Computed values

[r²SCAN] FeCo4Ni4 (I4/mmm), (211) surface: work function = 4.47 eV
[HSE06] orthorhombic InNbTeO₅(TeO₃) (Pca2₁, #29): theoretical least direct gap = 3.97 eV
[r²SCAN] SmAl3(BO3)4 (R32): depth of the self-trapped hole's level = 2.47 eV, hole self-trapping energy = 0.999 eV
[r²SCAN] rock salt-derived Mg₂NbN₃ (C2/m, #12): mean surface energy of the equilibrium shape = 1.172 J/m², share of the equilibrium shape on its main form of face = 66 %, flatness of the equilibrium shape = 1.01, elongation of the equilibrium shape = 1, sphericity of the equilibrium shape = 0.81, formation energy of a 5 nm particle = -1.111 eV per atom
[r2SCAN+rVV10] Pb31CrSe32 (Fmm2) (remark: the magnetic order is undecided): net magnetic moment = 0.06 μB per atom
[r²SCAN] tetragonal LaMn₂Ge₂ (I4/mmm, #139): formation energy = -0.66 eV per atom
[r²SCAN] orthorhombic Lu₇Pd₂Te₂ (Imm2, #44): bulk modulus = 70 GPa
[r2SCAN+rVV10] tetragonal ErHgIn₂ (P4/mmm, #123): volume = 23.0 Å³ per atom
[r²SCAN] beta-strontium cyanamide: shear modulus = 13 GPa, Young's modulus = 36 GPa
[the study of adsorption in HSE06+D4 (starting from r2SCAN's structures)] LiGeBO4 (I-4), (100) surface: adsorption energy of OH by HSE06+D4 = 1.077 eV
[the study of adsorption in the RPA (on RPBE's orbitals and structures)] PdIn (Pm-3m), (110) surface: energy of CO on one atom less that at its best other site, in the RPA = -0.29 eV
[r²SCAN] LaMgPd2Al (P4/nmm), neutral Pd vacancy, Pd-rich: formation energy = 1.73 eV
[r²SCAN] orthorhombic Ag₅Au₂Al (Pbam, #55): shear modulus = 28 GPa, Young's modulus = 77 GPa
[r²SCAN] V3B4 (Immm): bulk modulus = 292 GPa
[r²SCAN] tetragonal CuHg₂GaS₄ (I4̄, #82): density = 6.26 g/cm³, energy above competing phases = 17 meV/atom, cohesive energy = 2.89 eV/atom
[r²SCAN] tetragonal Y₂CdGe₂ (P4/mbm, #127): density = 6.47 g/cm³, energy above competing phases = -37 meV/atom, cohesive energy = 4.23 eV/atom, states at Fermi level = 0.29 per eV per atom
[r²SCAN] monoclinic TaWB (C2/m, #12), without spin polarization: formation energy = -0.46 eV per atom
[r²SCAN] Mg2PdCd2 (I4/mmm): volume = 19.3 Å³ per atom
[r²SCAN] orthorhombic Mg₅Rh₆Ge (Immm, #71): net magnetic moment = 0.00 μB per atom
[r2SCAN+D4] trigonal SbS (P3̄m1, #164): density = 4.90 g/cm³, energy above competing phases = 81 meV/atom, states at Fermi level = 0.04 per eV per atom
[r²SCAN] B2 VMn: formation energy = -0.22 eV per atom
[r²SCAN] A15 V3Sb (Pm-3n), (210) surface: work function = 4.21 eV
[r2SCAN+U] tetragonal Ca₂MnF₆ (I4/mmm, #139): formation energy = -3.80 eV per atom
[HSE06] orthorhombic cadmium pyroantimonate (Cd₂Sb₂O₇) (Imma, #74): theoretical band gap = 2.58 eV